When MoBa2O5 (P1, triclinic) is calculated with r2SCAN meta-GGA, the minimum Mo–O interatomic distance is 1.75 angstrom and the minimum Ba–O interatomic distance is 2.40 angstrom.

We ran r2SCAN meta-GGA on Np3MnK4O12 (Im-3m, cubic) and found that its minimum Np–O interatomic distance is 1.97 angstrom, its minimum Mn–O interatomic distance is 2.24 angstrom and its minimum K–O interatomic distance is 2.97 angstrom.

We ran r2SCAN meta-GGA on Pt4Ti3 (R-3, rhombohedral) and found that its minimum Ti–Pt interatomic distance is 2.60 angstrom and its shortest Pt–Pt bond length is 2.70 angstrom.

We ran r²SCAN+rVV10 on CeKSiSe4 (P21, monoclinic) and found that its minimum Si–Se interatomic distance is 2.25 angstrom, its minimum Ce–Se interatomic distance is 2.99 angstrom and its minimum K–Se interatomic distance is 3.34 angstrom.

We ran r²SCAN+U on NiFeF4 (Pnc2) and found that its minimum Ni–F interatomic distance is 2.00 angstrom and its minimum Fe–F interatomic distance is 2.03 angstrom.

We ran r2SCAN meta-GGA on Y5CoGa2 (Pbam) and found that its minimum Y–Co interatomic distance is 2.75 angstrom and its minimum Y–Ga interatomic distance is 3.03 angstrom.

We ran r2SCAN meta-GGA on IrRh5Fe6 (Immm, orthorhombic) and found that its minimum Fe–Ir interatomic distance is 2.59 angstrom and its minimum Fe–Rh interatomic distance is 2.59 angstrom.

We ran r²SCAN+U on AlFeCuO4 (C2221, orthorhombic) and found that its minimum Al–O interatomic distance is 1.77 angstrom, its minimum Cu–O interatomic distance is 1.95 angstrom and its minimum Fe–O interatomic distance is 1.96 angstrom.

We ran r2SCAN meta-GGA on Al4Zn3AgLa2 (P-4m2, tetragonal) and found that its minimum Zn–Al interatomic distance is 2.52 angstrom, its minimum Ag–Al interatomic distance is 2.59 angstrom and its minimum La–Zn interatomic distance is 3.30 angstrom.

When Hf2Ga5 (P4/mbm) is calculated with r2SCAN meta-GGA, the shortest Ga–Ga bond length is 2.80 angstrom and the minimum Hf–Ga interatomic distance is 2.82 angstrom.

When Na3InV2O8 (C2/m) is calculated with r2SCAN meta-GGA, the minimum V–O interatomic distance is 1.65 angstrom, the minimum In–O interatomic distance is 2.15 angstrom and the minimum Na–O interatomic distance is 2.25 angstrom.

We ran r2SCAN meta-GGA on Yb8Si11 (Imm2) and found that its shortest Si–Si bond length is 2.34 angstrom and its minimum Yb–Si interatomic distance is 2.90 angstrom.

We ran r2SCAN meta-GGA on Al4Pd5Ta (P4/mmm, tetragonal) and found that its minimum Pd–Al interatomic distance is 2.60 angstrom and its minimum Ta–Pd interatomic distance is 2.87 angstrom.

We ran r2SCAN meta-GGA on TlCuB2F8 (R-3, rhombohedral) and found that its minimum B–F interatomic distance is 1.40 angstrom, its minimum Cu–F interatomic distance is 2.25 angstrom and its minimum Tl–F interatomic distance is 2.93 angstrom.

We ran r²SCAN+rVV10 on Y4SiI5 (C2/m, monoclinic) and found that its minimum Y–Si interatomic distance is 2.69 angstrom and its minimum Y–I interatomic distance is 3.08 angstrom.

When EuCs2P2O7 (C2/c, monoclinic) is calculated with r2SCAN meta-GGA, the minimum P–O interatomic distance is 1.52 angstrom, the minimum Eu–O interatomic distance is 2.49 angstrom and the minimum Cs–O interatomic distance is 3.04 angstrom.

When AgKCs2O2 (Pnnm, orthorhombic) is calculated with r²SCAN+rVV10, the minimum Ag–O interatomic distance is 2.03 angstrom, the minimum K–O interatomic distance is 2.82 angstrom and the minimum Cs–O interatomic distance is 2.83 angstrom.

When InMnCaCl5 (C2/c, monoclinic) is calculated with r²SCAN+U+rVV10, the minimum Mn–Cl interatomic distance is 2.38 angstrom, the minimum Ca–Cl interatomic distance is 2.64 angstrom and the minimum In–Cl interatomic distance is 2.92 angstrom.

When Ga2Zn3Y3 (Cmcm, orthorhombic) is calculated with r2SCAN meta-GGA, the minimum Zn–Ga interatomic distance is 2.55 angstrom and the minimum Y–Zn interatomic distance is 3.02 angstrom.

When Al4AuRhSr2 (Amm2, orthorhombic) is calculated with r2SCAN meta-GGA, the minimum Rh–Al interatomic distance is 2.52 angstrom, the minimum Au–Al interatomic distance is 2.61 angstrom, the minimum Sr–Rh interatomic distance is 3.05 angstrom and the minimum Sr–Au interatomic distance is 3.15 angstrom.

When Bi2PbO6 (P42/mnm, tetragonal) is calculated with r2SCAN meta-GGA, the minimum Pb–O interatomic distance is 2.19 angstrom and the minimum Bi–O interatomic distance is 2.21 angstrom.

When EuGeSbO6 (P312) is calculated with r2SCAN meta-GGA, the minimum Ge–O interatomic distance is 1.90 angstrom, the minimum Sb–O interatomic distance is 1.98 angstrom and the minimum Eu–O interatomic distance is 2.36 angstrom.

When K3CeNp2Se6 (C2/m) is calculated with r²SCAN+rVV10, the minimum Np–Se interatomic distance is 2.96 angstrom, the minimum Ce–Se interatomic distance is 2.98 angstrom and the minimum K–Se interatomic distance is 3.29 angstrom.

When Y3CoPt (P21/c) is calculated with r2SCAN meta-GGA, the minimum Co–Pt interatomic distance is 2.53 angstrom, the minimum Y–Co interatomic distance is 2.65 angstrom and the minimum Y–Pt interatomic distance is 2.88 angstrom.